Calculated properties

We ran MACE-MPA-0 (machine-learned potential) on rhombohedral Ni3RuSi8 (space group R-3m) (remark: without LO-TO splitting) and found that its highest zone-center phonon is 338 cm-1.
When a 2D sheet of FeCuCl4 is calculated with PBE, the work function is 6.3 eV.
We ran PBEsol on tetragonal ordered Sc0.6In0.4N (space group I4/mmm) (under biaxial strain of -0.75% in the (110) plane) and found that its volume is 12 Å³/atom.
When rhombohedral PbCaF4 (space group R-3m) is calculated with PBEsol, the lowest optical phonon at the zone centre (negative if imaginary) is 87.19 cm⁻¹, the mean electronic relative permittivity is 2.895, the long-wavelength refractive index (mean over directions) is 1.701 and the birefringence (extraordinary less ordinary index) is -0.006.
When orthorhombic ordered In0.5Ga0.5As0.875Sb0.125 (space group Amm2) is calculated with PET-OMat-S (machine-learned potential), the bulk modulus is 51 GPa.
We ran HSE06@PBE on monoclinic Ge3HfO8 (space group C2/m) and found that its calculated band gap is 3.8 eV.
We ran RPBE on Al2O3 (space group R3m) (at 7.5 GPa) (remark: doubtful: it includes the strain energy of another functional's geometry) and found that its enthalpy relative to the C2/m structure is 51.81 meV/atom.
When rhombohedral ordered Ge0.2Sn0.8C (space group R3m) is calculated with rev-vdW-DF2, the density of states within about 0.2 eV of the Fermi level is 0.198 states/eV per atom.
We ran PBEsol on monoclinic AlInYN3 (space group C2/m) and found that its lattice constant a is 14.08 Å, its lattice constant b is 3.281 Å, its lattice constant c is 6.430 Å, its density is 6.288 g/cm³, its mean distance to the nearest neighbour is 2.141 Å and its β of the conventional cell is 104.2 °.
When orthorhombic ordered Mg0.375Hg0.375Zn0.25Se (space group Cmm2) is calculated with r2SCAN, the shear modulus (Hill average) is 18.10 GPa, the Young's modulus (Hill average) is 48.76 GPa, the Poisson's ratio (Hill average) is 0.347, the longitudinal speed of sound in a polycrystal is 3.705 km/s and the transverse speed of sound in a polycrystal is 1.793 km/s.
We ran LDA on hexagonal MoSeTe (space group P-6m2) (remark: doubtful) and found that its electron effective mass is 0.48 m_e.
When LiLa2RuO6 (space group P21/c) is calculated with PBE+rVV10L, the magnetic moment is 0.3 μB/atom.